[PET-OMAD-S (machine-learned potential)] tetragonal Ba₂ZnN₂ (No. 139): formation energy = -0.52 eV atom⁻¹
[SOGGA] orthorhombic Mn₃Fe₂Co₃ (No. 25) (remark: doubtful): total magnetic moment per atom = 0.00 μB/atom
[HSE06 hybrid DFT] trigonal Hg₂CdSeTe₂ (No. 156), on the lattice of Hg2ZnSeTe2: calculated min. direct gap = 0.283 eV
[DFT (PBEsol)] cubic Ba₂GaVO₆ (No. 225): average electron effective mass = 1.56 m0